With HSE06 + SOC, we obtain for holes in Zr3O3N2 [Cmcm] a maximum S²σ/τ at 300 K of 27 ×10¹⁰ W/(m K² s), a maximum S²σ/τ at 600 K of 59 ×10¹⁰ W/(m K² s) and a maximum S²σ/τ at 900 K of 73 ×10¹⁰ W/(m K² s).
With r²SCAN+rVV10, we obtain for hexagonal CdSe [No. 176] (remark: without LO-TO splitting) a maximum zone-center phonon frequency (no LO-TO splitting) of 222 cm⁻¹.
Calculations on Sn3W(PO4)6 [R3] with DFT (r2SCAN) yield a refractive index for light polarized perpendicular to the c axis of 1.721 and a n (E ∥ c) of 1.706.
With r²SCAN+U, we obtain for SrNi2(PO4)2 [P-1] a formation energy relative to the convex hull of 0.0 meV per atom and a theoretical density of 4.37 g/cm^3.
With r²SCAN+U, we obtain for Ba2FeSbO6 [Fm-3m] (at 600 K) a κ$_{ph}$ of 3.6 W/mK, an isotopically pure lattice thermal conductivity of 3.6 W/mK, a phonon thermal conductivity κ$_{ph}$ in grains of size 100 nm of 2.8 W/mK, a thermal diffusivity α (lattice only) of 1.2 mm²/s, a C$_{V}$ of 2.94 MJ/(m³ K) and a heat-capacity-weighted anharmonic linewidth (% of frequency) of 4.6.
Calculations on trigonal Al$_{3}$O$_{14}$Si$_{2}$Sr$_{3}$Ta [No. 150] with DFT (r2SCAN) yield a largest thickness-shear coupling k² of 3.9 %, a maximum e$_{31}$,f of a clamped film of 0.60 C/m² and a highest piezoelectric harvester figure of merit of 3.9 GPa.
Calculations on orthorhombic Ca$_{2}$Si [No. 62] with r²SCAN + SOC (remark: The undoped crystal's own electrons and holes change the coefficient by 10 μV/K or more up to 10¹⁸ per cm³ at 600 K and up to 10¹⁹ at 900 K, and the second set's often at heavier doping and lower temperature too. Those values, of which some even have their sign reversed, hang on the gap, and on giving electrons and holes the same relaxation time. r2SCAN usually makes a gap too narrow. HSE06 gives these bands a gap of 0.71 eV) yield a number density of carriers of each sign without doping at 300 K of 3.5e+14 per cm³, a number density of carriers of each sign without doping at 600 K of 2.1e+17 per cm³ and a number density of carriers of each sign without doping at 900 K of 2.9e+18 per cm³.
Calculations on K5NaCe2(SO4)6 [C2/m] with hybrid DFT (HSE06) yield a high-frequency dielectric constant ε$_{∞}$ of 2.44, a real part of the refractive index of 1.56, a birefringence of 0.044, a R (below E$_{g}$) of 0.048 and an electronic polarizability of 42.0 Å³ per formula unit.
With r²SCAN+rVV10, we obtain for orthorhombic As$_{2}$Ca$_{2}$Mg [No. 36] (for T = 300 K) a κ$_{L}$ along a in a single 100 nm grain of 3.0 W/mK, a lattice thermal conductivity along the b axis within a single 100 nm grain of 1.6 W/mK and an intragranular κ$_{lat}$ along the c axis (grain size 100 nm) of 2.2 W/mK.
Calculations on rhombohedral HfSe$_{8}$Zr$_{3}$ [No. 166] with hybrid DFT (HSE06) yield a high-frequency dielectric constant ε$_{∞}$ of 8.87, a real part of the refractive index of 2.98, a birefringence of 0.989, a R (below E$_{g}$) of 0.247 and an electronic polarizability of 54.4 Å³ per formula unit.
With r²SCAN+rVV10, we obtain for triclinic Ag$_{2}$BaGeS$_{3}$Se [No. 1] a cell volume per atom of 24.1 Å³/atom.
Calculations on CB electrons in monoclinic LaO$_{9}$Ta$_{3}$ [No. 12] with r²SCAN + SOC yield a maximum S²σ/τ at 300 K of 11 ×10¹⁰ W/(m K² s), a maximum S²σ/τ at 600 K of 25 ×10¹⁰ W/(m K² s) and a maximum S²σ/τ at 900 K of 38 ×10¹⁰ W/(m K² s).